First-principles data

At the DFT (PBEsol) level, the band of the O-H stretch of weakly hydrogen-bonded OH bonded to Si (the higher in wavenumber of 2 such; 2 modes per cell) at the reacting site before the step O-H* + InMe3 → O-InMe2* + CH4 on α-cristobalite SiO2(101) with 4.9 single silanols per nm² (1.6 nm² cell) (remark: not checked against measurements) shows an infrared intensity (per cell, field normal to the surface) of 3.4 km/mol.